## zirconium sulfide Zr2S (space group P6_3/mmc), Sn substitutional on Zr (SnZr), 1 in every 16 substituted
DFT-HSE06 results
energy of substitution: 1.2 eV

## titanium aluminum nitride Ti3AlN2 (space group P6_3/mmc), Bi substitutional on Ti (BiTi) (6-fold site), 1 in every 24 substituted
DFT-HSE06 results
energy of substitution: 10.8 eV

## Sn2S3Te, P substitutional on S (PS) (site 2 of 3) in a sheet, 1 in every 18 substituted
DFT-HSE06 results
remark: doubtful: it includes the strain energy of another functional's geometry
energy of substitution: 1.8 eV

## manganese rhodium selenide Mn3Rh2Se8 (space group C2/m), Fe substitutional on Mn (FeMn) (site 1 of 2), 1 in every 6 substituted
DFT-PBEsol results
remark: not the ground state
energy of substitution: 0.7 eV

## LaYRuPd intermetallic (space group F-43m), Ag substitutional on Ru (AgRu), 1 in every 8 substituted
DFT-PBEsol results
remark: doubtful
energy of substitution: -0.3 eV

## CsPH (space group P1), Ba substituting for Cs (10-fold site), 1 in 12
DFT-r2SCAN results
energy of substitution: 0.1 eV

## BaMgLaRuO6 (space group I-4), Rb substituting for Ba, 1 in 4
DFT-r2SCAN results
remark: not the ground state
energy of substitution: 4.6 eV

## BaLaNiBiO6 (space group Cm), Mo substitutional on Bi (MoBi), 1 in every 4 substituted
DFT-r2SCAN results
remark: doubtful: the cells may be in different spin or electronic states, so their differences needn't come from the stated change
energy of substitution: -6.5 eV

## europium lanthanum iodide EuLaI4 (space group C2/c), Hf substitutional on Eu (HfEu), 1 in every 4 substituted
DFT-HSE06 results
remark: doubtful: it includes the strain energy of another functional's geometry
energy of substitution: 5.0 eV

## rock-salt SrO (space group Fm-3m), In substituting for Sr, 1 in 16
DFT-HSE06 results
remark: doubtful: it includes the strain energy of another functional's geometry
energy of substitution: 4.4 eV

## cesium potassium bromide CsK2Br3 (space group P-3m1), S substitutional on Br (SBr) (next to 6 K), 1 in every 12 substituted
DFT-r2SCAN results
energy of substitution: 3.1 eV

## SnGe9Si2 (space group P-4m2), In substitutional on Sn (InSn), 1 in every 4 substituted
DFT (LDA) results
remark: doubtful: it includes the strain energy of another functional's geometry
energy of substitution: 0.1 eV

## L12 Fe3Ga, Nb substitutional on Ga (NbGa), 1 in every 8 substituted
PET-OMat-S (machine-learned potential) results
energy of substitution: 1.1 eV

## sodium magnesium iridium hydride NaMgIrH6 (space group F-43m), Mn substitutional on Ir (MnIr), 1 in every 4 substituted
MACE-MPA-0 (machine-learned potential) results
energy of substitution: 2.5 eV

## RuIr7 intermetallic (space group Fm-3m), Pt substitutional on Ir (PtIr) (next to 12 Ir), 1 in every 28 substituted
DFT-PBEsol results
energy of substitution: 0.2 eV

## Ga3Al2As5 (space group I-4m2), Si substituting for Ga (site 2 of 2), 1 in 9
DFT-r2SCAN results
energy of substitution: 1.9 eV

## rubidium potassium hydride Rb4KH5 (space group R-3m), Ba substitutional on Rb (BaRb) (site 2 of 2), 1 in every 12 substituted
DFT-PBEsol results
energy of substitution: 0.1 eV

## Ni2AuIn2 intermetallic (space group P4/mbm), Hg substitutional on In (HgIn), 1 in every 12 substituted
DFT-PBEsol results
energy of substitution: 0.7 eV

## palladium silicide (space group P31m), Ga substitutional on Si (GaSi) (site 2 of 2), 1 in every 9 substituted
optB86b-vdW results
remark: doubtful: it includes the strain energy of another functional's geometry
energy of substitution: 0.0 eV

## BiSb3Te3 (space group C2/m), Cl substituting for Te (next to 3 Bi and 3 Sb), 1 in 18
rVV10 results
remark: doubtful
energy of substitution: -0.8 eV

## Ba2CdSe2F2 (space group P-4m2), S substituting for F (site 1 of 2), 1 in 8
DFT-PBEsol results
energy of substitution: 5.9 eV

## MgSnPAs (space group I2_12_12_1), Ca substitutional on Mg (CaMg), 1 in every 10 substituted
PET-OMAD-S (machine-learned potential) results
energy of substitution: -0.4 eV

## MAX-phase V2GaC, Al substitutional on Ga (Al_Ga), 1 in every 8 substituted
DFT-PBEsol results
energy of substitution: 0.1 eV

## SiBiSe3 (space group R-3), In substituting for Si, 1 in 6
HSE06+D3(BJ) results
remark: doubtful: it includes the strain energy of another functional's geometry
energy of substitution: 0.9 eV